DFT results

## ZrAl2Ru3 in P-3m1
AM05 results
remark: doubtful: it includes the strain energy of another functional's geometry
alloy formation enthalpy from the Pm$\bar{3}$m parent compounds ZrRu and AlRu: -19.37 meV/atom

## Zr$_{2}$AlRu$_{3}$ in P$\bar{3}$m1
PBEsol results
remark: doubtful
alloy formation enthalpy from the Pm$\bar{3}$m parent compounds ZrRu and AlRu: -40.72 meV/atom